First-principles data

We ran harmonic transition-state theory on optB88-vdW//rev-vdW-DF2 on the reaction NiCl* + H* → Ni* + HCl* on Al/Ni-terminated NiAl(110) (remark: the same calculation in rev-vdW-DF2 missed its lab check on barriers; only an estimate, as no saddle converged) and found that its log10 of the forward reaction rate per site in s⁻¹ at unit coverages and 200 °C is -1.5, its log10 of the forward reaction rate per site in s⁻¹ at unit coverages and 300 °C is 1.4, its log10 of the forward reaction rate per site in s⁻¹ at unit coverages and 400 °C is 3.5 and its log10 of the site-normalized backward rate constant in s⁻¹ at unit coverages, 300 °C is 13.1.
When splitting of CCCH2CHO* into co-products CH2CHO* and C2* on the (110) face of tungsten is calculated with harmonic transition-state theory on r2SCAN+rVV10//rev-vdW-DF2 (remark: the same calculation in rev-vdW-DF2 missed its lab check on barriers), the log10 of the forward rate constant in s⁻¹ at 200 °C is 6.8, the log10 of the forward rate constant in s⁻¹ at 300 °C is 7.9, the log10 of the forward rate constant in s⁻¹ at 400 °C is 8.7 and the log10 of the site-normalized backward rate constant in s⁻¹ at unit coverages, 300 °C is 2.3.
We ran harmonic transition-state theory on rev-vdW-DF2 on the reaction HCN* → CN* + H* on Ru(10-15) (remark: this method missed its lab check on barriers) and found that its log10 of the forward rate constant in s⁻¹ at 200 °C is 11.1, its log10 of the forward rate constant in s⁻¹ at 300 °C is 11.5, its log10 of the forward rate constant in s⁻¹ at 400 °C is 11.8, its log10 of the site-normalized backward rate constant in s⁻¹ at unit coverages, 300 °C is 6.5 and its log10 of the probability of reaction per surface impingement from the gas at 300 °C is 0.0.
When the bond scission of adsorbed CH3C(CH)OH that gives CH3C(C)OH* and H* on rhodium (211) is calculated with harmonic transition-state theory on optB88-vdW//rev-vdW-DF2 (remark: the same calculation in rev-vdW-DF2 missed its lab check on barriers), the log10 of the forward rate constant in s⁻¹ at 200 °C is 7.9, the log10 of the forward rate constant in s⁻¹ at 300 °C is 8.8, the log10 of the forward rate constant in s⁻¹ at 400 °C is 9.5 and the log10 of the site-normalized backward rate constant in s⁻¹ at unit coverages, 300 °C is 6.3.
We ran harmonic transition-state theory on optB88-vdW//rev-vdW-DF2 on the loss of one H atom from adsorbed CH3CHCHC(CH3)O to the Co/Si-terminated CoSi(100) surface, leaving CH3CCHC(CH3)O* and H* (remark: the same calculation in rev-vdW-DF2 missed its lab check on barriers) and found that its log10 of the forward rate constant in s⁻¹ at 200 °C is 4.0, its log10 of the forward rate constant in s⁻¹ at 300 °C is 5.7, its log10 of the forward rate constant in s⁻¹ at 400 °C is 7.0, its log10 of the site-normalized backward rate constant in s⁻¹ at unit coverages, 300 °C is 11.2 and its log10 of the probability of reaction per surface impingement from the gas at 300 °C is 0.0.
We ran harmonic transition-state theory on optB88-vdW//rev-vdW-DF2 on the reaction CH3Cl* → CH3* + Cl* on Si-terminated HfSi(210) (axes b < c < a) (remark: the same calculation in rev-vdW-DF2 missed its lab check on barriers) and found that its log10 of the forward rate constant in s⁻¹ at 200 °C is 6.5, its log10 of the forward rate constant in s⁻¹ at 300 °C is 7.6, its log10 of the forward rate constant in s⁻¹ at 400 °C is 8.4, its log10 of the site-normalized backward rate constant in s⁻¹ at unit coverages, 300 °C is -3.7 and its log10 of the probability of reaction per surface impingement from the gas at 300 °C is -0.8.
When the bond scission of adsorbed MoBr2 that gives MoBr* and Br* on molybdenum (321) is calculated with harmonic transition-state theory on r2SCAN+rVV10//rev-vdW-DF2 (remark: the same calculation in rev-vdW-DF2 missed its lab check on barriers), the log10 of the forward rate constant in s⁻¹ at 200 °C is 12.0, the log10 of the forward rate constant in s⁻¹ at 300 °C is 12.1, the log10 of the forward rate constant in s⁻¹ at 400 °C is 12.1 and the log10 of the site-normalized backward rate constant in s⁻¹ at unit coverages, 300 °C is 9.0.
When the reaction AlH2(EtCp)* → AlH2* + (EtCp)* on Al-terminated RuAl(100) is calculated with harmonic transition-state theory on rev-vdW-DF2 (remark: this method missed its lab check on barriers), the log10 of the forward rate constant in s⁻¹ at 200 °C is 5.6, the log10 of the forward rate constant in s⁻¹ at 300 °C is 6.8, the log10 of the forward rate constant in s⁻¹ at 400 °C is 7.7, the log10 of the site-normalized backward rate constant in s⁻¹ at unit coverages, 300 °C is 7.7 and the log10 of the probability of reaction per surface impingement from the gas at 300 °C is 0.0.
We ran harmonic transition-state theory on RPBE//rev-vdW-DF2 on SiClI3* → SiClI2* + I* on the Si-terminated C54-TiSi2(111) surface (remark: the reactant is unbound in this method, so this means little) and found that its log10 of the forward rate constant in s⁻¹ at 200 °C is 9.7, its log10 of the forward rate constant in s⁻¹ at 300 °C is 10.3 and its log10 of the forward rate constant in s⁻¹ at 400 °C is 10.7.
We ran harmonic transition-state theory on rev-vdW-DF2 on the loss of one H atom from adsorbed CNH to the Al/Sc-terminated Al3Sc(111) surface, leaving CN* and H* (remark: this method missed its lab check on barriers) and found that its log10 of the forward rate constant in s⁻¹ at 200 °C is 5.2, its log10 of the forward rate constant in s⁻¹ at 300 °C is 6.8 and its log10 of the forward rate constant in s⁻¹ at 400 °C is 7.9.
We ran harmonic transition-state theory on rev-vdW-DF2 on the reaction CH2CHC* → CHCHC* + H* on Si-terminated TaSi2(10-12) (remark: this method missed its lab check on barriers; the surface itself rearranges) and found that its log10 of the forward rate constant in s⁻¹ at 200 °C is 7.4, its log10 of the forward rate constant in s⁻¹ at 300 °C is 8.3, its log10 of the forward rate constant in s⁻¹ at 400 °C is 9.0 and its log10 of the site-normalized backward rate constant in s⁻¹ at unit coverages, 300 °C is 4.6.
When bond scission in CH2NH* to give CH2* and NH* on ZrSi2(021) with Si termination (axis convention c < a < b) is calculated with harmonic transition-state theory on rev-vdW-DF2 (remark: this method missed its lab check on barriers), the log10 of the forward rate constant in s⁻¹ at 200 °C is 5.3, the log10 of the forward rate constant in s⁻¹ at 300 °C is 6.7, the log10 of the forward rate constant in s⁻¹ at 400 °C is 7.8, the log10 of the site-normalized backward rate constant in s⁻¹ at unit coverages, 300 °C is -3.2 and the log10 of the probability of reaction per surface impingement from the gas at 300 °C is 0.0.
We ran harmonic transition-state theory on rev-vdW-DF2 on the reaction SiI2N(CH3)2* → SiIN(CH3)2* + I* on Si-terminated Mo3Si(110) (remark: this method missed its lab check on barriers; the saddle has no imaginary mode on a rigid slab) and found that its log10 of the forward rate constant in s⁻¹ at 200 °C is 10.6, its log10 of the forward rate constant in s⁻¹ at 300 °C is 10.9, its log10 of the forward rate constant in s⁻¹ at 400 °C is 11.0 and its log10 of the site-normalized backward rate constant in s⁻¹ at unit coverages, 300 °C is 12.0.
We ran harmonic transition-state theory on optB88-vdW//rev-vdW-DF2 on the reaction Ni(EtCp)* + H* → Ni* + EtCpH* on Ni(111) (EtCpH: 1-ethylcyclopentadiene) (remark: the same calculation in rev-vdW-DF2 missed its lab check on barriers; only an estimate, as no saddle converged) and found that its log10 of the forward reaction rate per site in s⁻¹ at unit coverages and 200 °C is -2.0, its log10 of the forward reaction rate per site in s⁻¹ at unit coverages and 300 °C is 0.6, its log10 of the forward reaction rate per site in s⁻¹ at unit coverages and 400 °C is 2.5 and its log10 of the site-normalized backward rate constant in s⁻¹ at unit coverages, 300 °C is 9.6.
We ran harmonic transition-state theory on RPBE//rev-vdW-DF2 on the surface step CoCl* + H* → Co* + HCl* on the Co/Si-terminated CoSi2(110) surface and found that its log10 of the forward reaction rate per site in s⁻¹ at unit coverages and 200 °C is 7.3, its log10 of the forward reaction rate per site in s⁻¹ at unit coverages and 300 °C is 8.3, its log10 of the forward reaction rate per site in s⁻¹ at unit coverages and 400 °C is 9.0 and its log10 of the site-normalized backward rate constant in s⁻¹ at unit coverages, 300 °C is 10.7.
When the reaction Ni(EtCp)2* → Ni(cyclo[C(CHCH3)CHCHCHCH])(EtCp)* + H* on Ni-terminated δ-Ni2Si(100) (axes b < a < c) is calculated with harmonic transition-state theory on rev-vdW-DF2 (remark: this method missed its lab check on barriers), the log10 of the forward rate constant in s⁻¹ at 200 °C is 7.2, the log10 of the forward rate constant in s⁻¹ at 300 °C is 8.1, the log10 of the forward rate constant in s⁻¹ at 400 °C is 8.8, the log10 of the site-normalized backward rate constant in s⁻¹ at unit coverages, 300 °C is -13.1 and the log10 of the probability of reaction per surface impingement from the gas at 300 °C is 0.0.
When the reaction B2* → 2 B* on Ru/Si-terminated CsCl-type RuSi(110) is calculated with harmonic transition-state theory on r2SCAN+rVV10//rev-vdW-DF2 (remark: the same calculation in rev-vdW-DF2 missed its lab check on barriers), the log10 of the forward rate constant in s⁻¹ at 200 °C is 5.6, the log10 of the forward rate constant in s⁻¹ at 300 °C is 6.9, the log10 of the forward rate constant in s⁻¹ at 400 °C is 7.8 and the log10 of the site-normalized backward rate constant in s⁻¹ at unit coverages, 300 °C is 10.2.
When the dissociation of adsorbed AlH(CH3O) into adsorbed AlH and CH3O on the Al-terminated Al3Ta(110) surface is calculated with harmonic transition-state theory on r2SCAN+rVV10//rev-vdW-DF2 (remark: the same calculation in rev-vdW-DF2 missed its lab check on barriers; the saddle has no imaginary mode on a rigid slab), the log10 of the forward rate constant in s⁻¹ at 200 °C is 4.9, the log10 of the forward rate constant in s⁻¹ at 300 °C is 6.4, the log10 of the forward rate constant in s⁻¹ at 400 °C is 7.4 and the log10 of the site-normalized backward rate constant in s⁻¹ at unit coverages, 300 °C is 13.1.
When the reaction CCHCHCHC* → CCHCHCC* + H* on Cu(111) is calculated with harmonic transition-state theory on RPBE//rev-vdW-DF2 (remark: a much lower path may exist), the log10 of the forward rate constant in s⁻¹ at 200 °C is -5.1, the log10 of the forward rate constant in s⁻¹ at 300 °C is -1.8, the log10 of the forward rate constant in s⁻¹ at 400 °C is 0.5 and the log10 of the site-normalized backward rate constant in s⁻¹ at unit coverages, 300 °C is 3.1.
When the elementary step CH3OH* → CH3* + OH* on Si-terminated PtSi(011) (b < a < c setting) is calculated with harmonic transition-state theory on RPBE//rev-vdW-DF2, the log10 of the forward rate constant in s⁻¹ at 200 °C is 6.7, the log10 of the forward rate constant in s⁻¹ at 300 °C is 7.9, the log10 of the forward rate constant in s⁻¹ at 400 °C is 8.8, the log10 of the site-normalized backward rate constant in s⁻¹ at unit coverages, 300 °C is -15.3 and the log10 of the probability of reaction per surface impingement from the gas at 300 °C is -6.7.
We ran harmonic transition-state theory on optB88-vdW//rev-vdW-DF2 on the reaction Ir(CH3C(O)CHC(CH2)O)(CO)2* → Ir(CO)2* + CH3C(O)CHC(CH2)O* on Al/Ir-terminated IrAl(110) (remark: the same calculation in rev-vdW-DF2 missed its lab check on barriers) and found that its log10 of the forward rate constant in s⁻¹ at 200 °C is 3.4, its log10 of the forward rate constant in s⁻¹ at 300 °C is 5.3, its log10 of the forward rate constant in s⁻¹ at 400 °C is 6.6 and its log10 of the site-normalized backward rate constant in s⁻¹ at unit coverages, 300 °C is 0.5.
We ran harmonic transition-state theory on rev-vdW-DF2 on the reaction HCl* + O* → OH* + Cl* on Mo/Si-terminated tetragonal MoSi2(110) (remark: this method missed its lab check on barriers; the saddle has no imaginary mode on a rigid slab) and found that its log10 of the forward reaction rate per site in s⁻¹ at unit coverages and 200 °C is 10.1, its log10 of the forward reaction rate per site in s⁻¹ at unit coverages and 300 °C is 10.4, its log10 of the forward reaction rate per site in s⁻¹ at unit coverages and 400 °C is 10.6 and its log10 of the site-normalized backward rate constant in s⁻¹ at unit coverages, 300 °C is 5.1.
We ran harmonic transition-state theory on rev-vdW-DF2 on the reaction Co(tmeda)Cl2* → Co(CH3N(CH3)CH2CHN(CH3)CH3)Cl2* + H* on Al/Co-terminated CoAl(110) (tmeda: tetramethylethylenediamine) (remark: this method missed its lab check on barriers) and found that its log10 of the forward rate constant in s⁻¹ at 200 °C is -4.3, its log10 of the forward rate constant in s⁻¹ at 300 °C is -1.6, its log10 of the forward rate constant in s⁻¹ at 400 °C is 0.4, its log10 of the site-normalized backward rate constant in s⁻¹ at unit coverages, 300 °C is -8.2 and its log10 of the probability of reaction per surface impingement from the gas at 300 °C is -3.0.
When splitting of CH3NH* into co-products CH3* and NH* on the (0001) face of cobalt is calculated with harmonic transition-state theory on r2SCAN+rVV10//rev-vdW-DF2 (remark: the same calculation in rev-vdW-DF2 missed its lab check on barriers), the log10 of the forward rate constant in s⁻¹ at 200 °C is 0.4, the log10 of the forward rate constant in s⁻¹ at 300 °C is 2.6, the log10 of the forward rate constant in s⁻¹ at 400 °C is 4.2 and the log10 of the site-normalized backward rate constant in s⁻¹ at unit coverages, 300 °C is -2.9.